DFT results

| Crystal | Symmetry | System | Method | Calculated energy band gap [eV] |
|---|---|---|---|---|
| calcium zinc oxide (CaZn<sub>2</sub>O<sub>3</sub>) | Immm | at a pressure of 20 GPa | B3LYP | 3.72 |